r2SCAN gives an O atom (bonded to 2 Ga and 2 Zn; 3.62 Å from the defect) at interstitial H (charge +1; as a hydroxyl; nearest metals Ga at 2.4 Å, Ga at 2.6 Å, Zn at 2.7 Å, Zn at 2.9 Å and In at 3.2 Å) in low-density a-InGaZnO₄ (ρ = 4.75 g/cm³) (remark: such values missed their lab check; a learned potential made the glass; the sign means little, as η is near 1) an electric quadrupole coupling constant C_Q of the O-17 nucleus of -2.37 MHz and a quadrupolar asymmetry of 0.97.

r2SCAN gives an O atom (bonded to 4 In; 2.67 Å from the defect) at an O vacancy holding two H (charge +2; as one H on metal and a hydroxyl; the missing O was bonded to 4 In; nearest metals In at 2.0 Å, In at 2.1 Å, In at 2.7 Å, In at 2.8 Å and In at 3.8 Å) in amorphous In2O3 (remark: such values missed their lab check; a learned potential made the glass) an electric quadrupole coupling constant C_Q of the O-17 nucleus of -2.38 MHz and a quadrupolar asymmetry of 0.70.

HSE06 on r2SCAN geometries gives an O atom (bonded to 4 Zn; 3.22 Å from the defect) at interstitial H (charge -1; as H on metal; nearest metals Ga at 1.6 Å, Zn at 2.6 Å, Zn at 2.9 Å, Zn at 3.0 Å and Zn at 3.0 Å) in amorphous In-Ga-Zn oxide (In:Ga:Zn = 1:1:4) (remark: such values missed their lab check; a learned potential made the glass; usually not the lowest form at this charge; the sign means little, as η is near 1) an electric quadrupole coupling constant C_Q of the O-17 nucleus of 2.41 MHz.

HSE06 on r2SCAN geometries gives an O atom (bonded to 1 In, 1 Ga and 1 Zn; 3.11 Å from the defect) at an O vacancy (charge +2; the missing O was bonded to 1 In, 1 Ga and 2 Zn; nearest metals Zn at 2.0 Å, Ga at 2.1 Å, In at 2.3 Å, Zn at 2.8 Å and Zn at 3.0 Å) in amorphous In-Ga-Zn oxide (In:Ga:Zn = 5:1:6) (remark: such values missed their lab check; a learned potential made the glass) an electric quadrupole coupling constant C_Q of the O-17 nucleus of 5.44 MHz.

LAK on r2SCAN geometries gives an O atom (bonded to 3 Ga; 2.58 Å from the defect) at interstitial H (charge -1; as H on metal; nearest metals Ga at 1.5 Å, Ga at 2.9 Å, Ga at 2.9 Å, Ga at 3.0 Å and Ga at 3.0 Å) in Ga₂O₃ (amorphous) (remark: such values missed their lab check; a learned potential made the glass; usually not the lowest form at this charge; includes a lasting rearrangement of the glass) an electric quadrupole coupling constant C_Q of the O-17 nucleus of 5.21 MHz.

LAK on r2SCAN geometries predicts that an O atom (bonded to 1 Ga and 3 Zn; 3.99 Å from the defect) at interstitial H (charge -1; as a hydroxyl; nearest metals Ga at 2.3 Å, Zn at 2.4 Å, Zn at 2.5 Å, Zn at 2.6 Å and Zn at 2.6 Å) in amorphous oxide with a metal composition of In:Ga:Zn = 1:3:6 (remark: such values missed their lab check; a learned potential made the glass; metals trap two of the electrons, and in HSE06 such forms are almost never as stable as charge +1; includes a lasting rearrangement of the glass) has an electric quadrupole coupling constant C_Q of the O-17 nucleus of -2.10 MHz.

r2SCAN with semicore states gives an O atom (bonded to 1 In and 3 Zn at 1.99 to 2.05 Å) in amorphous In-Ga-Zn oxide (In:Ga:Zn = 2:1:3) (defect-free, quenched sample 2) (remark: such values missed their lab check; a learned potential made the glass) an electric quadrupole coupling constant C_Q of the O-17 nucleus of -1.88 MHz.

r2SCAN gives an O atom (bonded to 3 Zn; to 1 Ga and 2 Zn without the defect; 2.70 Å from the defect) at an O vacancy (charge +2; the missing O was bonded to 1 In, 1 Ga and 1 Zn; nearest metals In at 2.2 Å, Ga at 2.5 Å, Zn at 2.7 Å, Zn at 3.0 Å and Ga at 3.8 Å) in amorphous oxide with a metal composition of In:Ga:Zn = 1:3:2 (remark: such values missed their lab check; a learned potential made the glass; includes a lasting rearrangement of the glass) an electric quadrupole coupling constant C_Q of the O-17 nucleus of 5.71 MHz and a quadrupolar asymmetry of 0.28.